formula, space group, system, functional, remark, result
(0001) surface of β-Si3N4 bearing 6.0 NH2 and 6.0 NH per square nanometer, -, "band of the antisymmetric Si-N stretch of NH bonded to two Si (one mode per cell) at the reacting site after the step N-H* + SiH3(NiPr2) → N-SiH3* + HNiPr2, 1.5 nm² cell", r2SCAN+rVV10, such values missed their lab check in r2SCAN+rVV10; the product may have lower forms, harmonic vibrational frequency 967 cm⁻¹
ferroelectric orthorhombic HfO2, -, "La-H pair (La_Hf–H_i), charge -2, C1 symmetry, local vibrational mode: the highest of 3", r²SCAN, -, harmonic frequency 1483 cm⁻¹; harmonic LVM frequency ω after D-for-H substitution at the defect 1061 cm⁻¹
4H-SiC(0001):OH (1 OH per top Si), -, "band of the bend of OH bonded to Si (the higher in wavenumber of 2 such; one mode per cell) at the reacting site before the step O-H* + HfCl4 → O-HfCl3* + HCl, 1.0 nm² cell", r2SCAN+rVV10, an idealized termination, harmonic vibrational frequency 1062 cm⁻¹; ω_harm (D in place of H) 782 cm⁻¹
ZnTe, F-43m, "P on Te's site, charge -1, Td symmetry, local vibrational mode: the 2nd highest of 2, mostly of atoms other than the defect's P", HSE06 at r2SCAN's lattice, may lie within the host's longitudinal optical band, "harmonic vibrational frequency (64-site supercell, single k-point) 213 cm⁻¹"
"hydroxylated hexagonal La2O3(0001), with 10.0 OH per nm²", -, "band of the Hf-O stretch of O bonded to Hf and three La (mixed with the La-O stretch of O bonded to Hf and three La; one mode per cell) at the reacting site after the step O-H* + HfCl4 → O-HfCl3* + HCl, 1.2 nm² cell", GGA-PBEsol, such values missed their lab check in r2SCAN+rVV10; one of several forms of this termination; the product may have lower forms, harmonic vibrational frequency 638 cm⁻¹
clean Ir(111) surface, -, "band of the Ir-O stretch of O bonded to Ir and Mo (one mode per cell) at the reacting site after the step MoO2Cl* → MoO2* + Cl* (earlier: MoO2Cl2 dissociates at its bond to Cl), 1.0 nm² cell", rev-vdW-DF2, such values missed their lab check in r2SCAN+rVV10; the product may have lower forms, harmonic vibrational frequency 351 cm⁻¹
surface-hydroxylated α-Al2O3(0001) with bridge-bonded OH at an areal density of 15.3 nm⁻², -, "band of the bend of OH bonded to two Al and Hf (the higher in wavenumber of 2 such; 2 modes per cell) at the reacting site after the step O-H* + HfBr4 → O-HfBr3* + HBr, 1.4 nm² cell", rev-vdW-DF2, such values missed their lab check in r2SCAN+rVV10; the product may have lower forms, intensity-weighted harmonic frequency ΣI_iω_i/ΣI_i 1099 cm⁻¹
2H-AlN, -, "Si-Si pair (Si_Al–Si_Al), charge 0, C1 but nearly Cs symmetry, local vibrational mode: the 2nd highest of 2, mostly of atoms other than the defect's Si and Si, in a phonon gap", PBEsol at r2SCAN's lattice, "its lab check passed, but had no case like this", harmonic frequency 597 cm⁻¹
zinc blende GaP, -, "Si-vacancy pair (Si_Ga–V_Ga), charge 0, Cs symmetry, local vibrational mode: the 3rd highest of 4", r²SCAN, the ground state's spin is unsure; a nearby empty level may soften the modes too much, "harmonic frequency 437 cm⁻¹; harmonic vibrational frequency (64-site supercell, single k-point) 439 cm⁻¹; harmonic frequency with the defect's ²⁸Si replaced by ³⁰Si 430 cm⁻¹"
α-cristobalite SiO2(101) with a single-silanol density of 4.9 nm⁻², -, "band of the skeletal bend at C bonded to three C and Hf (mixed with the C-C stretch of CH3 bonded to C; the higher in wavenumber of 2 such; 2 modes per cell) at the reacting site after the step O-H* + Hf(MeCp)2Me(OMe) → O-Hf(MeCp)Me(OMe)* + MeCpH, 1.6 nm² cell", GGA-PBEsol, such values missed their lab check in r2SCAN+rVV10; the product may have lower forms, intensity-weighted harmonic frequency ΣI_iω_i/ΣI_i 626 cm⁻¹
bare Ru(0001), -, "band of the C-H stretch of CH3 bonded to N (the 7th highest in wavenumber of 7 such; one mode per cell) at the reacting site after the step Ta(NMe2)5 → Ta(NMe2)4* + NMe2*, 1.0 nm² cell", GGA-PBEsol, such values missed their lab check in r2SCAN+rVV10; another conformer than in r2SCAN+rVV10; the product may have lower forms, harmonic vibrational frequency 2377 cm⁻¹
bare GaN(10-10) surface, -, "band of the rock of CH3 bonded to N (the 3rd highest in wavenumber of 3 such; one mode per cell) at the reacting site after the step SiMe3(NMe2) → SiMe3* + NMe2*, 1.0 nm² cell", r2SCAN+rVV10, the product may have lower forms, harmonic vibrational frequency 1065 cm⁻¹; ω_harm (D in place of H) 821 cm⁻¹
zinc blende CdTe, -, "P-H pair (P_Te–H_i), charge 0, C3v symmetry, local vibrational mode: the 4th highest of 4", r²SCAN, the structure may be metastable in r2SCAN, harmonic frequency 195 cm⁻¹; harmonic LVM frequency ω after D-for-H substitution at the defect 193 cm⁻¹
bare Mo(110), -, "band of the C-H stretch of CH3 bonded to C (the higher in wavenumber of 2 such; one mode per cell) at the reacting site before the step Et* + H* → C2H6 (earlier: C2H6 dissociates at a bond to H), 1.1 nm² cell", rev-vdW-DF2, such values missed their lab check in r2SCAN+rVV10, harmonic vibrational frequency 2959 cm⁻¹
Si(110) with adsorbed H covering the rest of the surface, -, "band of the Si-H stretch of SiH bonded to Ge and two Si (one mode per cell) beside the reacting site before the step B2H6(g) → BH3* + BH3(g) (at two bonded surface atoms (bare Ge and bare Ge)), 1.3 nm² cell", rev-vdW-DF2, -, harmonic vibrational frequency 2049 cm⁻¹
m-ZrO2, -, "C-Si pair (C_O–Si_Zr), charge +3, at a 3-fold site of O, C1 symmetry, local vibrational mode: the highest of 3, mainly a stretch of O-C", HSE06 at r2SCAN's lattice, "its lab check passed, but had no case like this", harmonic frequency 1290 cm⁻¹
clean Rh(111) surface, -, "band of the umbrella of CH3 bonded to C (2 modes per cell) at the reacting site after the step ZnEt2 → ZnEt* + Et*, 1.0 nm² cell", GGA-PBEsol, such values missed their lab check in r2SCAN+rVV10; the product may have lower forms, intensity-weighted harmonic frequency ΣI_iω_i/ΣI_i 1335 cm⁻¹
bixbyite Y2O3, -, "H-O pair (H_i–O_i), charge +1, C1 symmetry, local vibrational mode: the 3rd highest of 4, mainly a stretch of O-O", HSE06 at r2SCAN's lattice, "its lab check passed, but had no case like this; the structure may be metastable in r2SCAN", harmonic frequency 998 cm⁻¹
bare InAs(110) surface, -, "band of the antisymmetric deformation of CH3 bonded to N (3 modes per cell) at the reacting site after the step SiMe3(NMe2) → SiMe3* + NMe2*, 1.6 nm² cell", r2SCAN+rVV10, the product may have lower forms, intensity-weighted harmonic frequency ΣI_iω_i/ΣI_i 1485 cm⁻¹; ω_harm (D in place of H) 1070 cm⁻¹
a-InGaZnO4 terminated by OH at an areal density of 6.9 nm⁻², -, "band of the In-O stretch of OH bonded to Ga and In (mixed with the bend of OH bonded to Ga and In; one mode per cell) at the reacting site before the step O-H* + O-AlCl2* → (O)2AlCl* + HCl (earlier: AlCl3 monomer binds at O-H and loses Cl as HCl), 1.2 nm² cell", rev-vdW-DF2, "such values missed their lab check in r2SCAN+rVV10; one small patch, and a learned potential made the glass; other bonds also changed, which the equation doesn't show; less sure, as it couples to atoms that were held", harmonic vibrational frequency 445 cm⁻¹
wurtzite ZnO, -, "Cu-Li pair (Cu_Zn–Li_i), charge +1, C1 symmetry, local vibrational mode: the highest of 2, mainly a stretch of O-Li", HSE06 at r2SCAN's lattice, "its lab check passed, but had no case like this; may lie within the host's longitudinal optical band", harmonic frequency 620 cm⁻¹
Ge(100)-2×1 saturated with one OH and one H per dimer (OH groups aligned on one side of the row), -, "band of the antisymmetric Hf-N stretch of N bonded to two C and Hf (mixed with the N-C stretch of CH2 bonded to C and N; rock of CH3 bonded to N; one mode per cell) at the reacting site after the step O-H* + Hf(NEtMe)4 → O-Hf(NEtMe)3* + HNEtMe, 1.3 nm² cell", rev-vdW-DF2, the product may have lower forms, harmonic vibrational frequency 499 cm⁻¹
zinc blende InP, F-43m, "Cd-Si pair (Cd_In–Si_In), charge 0, Cs symmetry, local vibrational mode: the 4th highest of 8 found about its light atoms, mostly of atoms other than the defect's Si, in a phonon gap", r²SCAN, "its lab check passed, but had no case like this; further local modes may be missing", harmonic frequency 274 cm⁻¹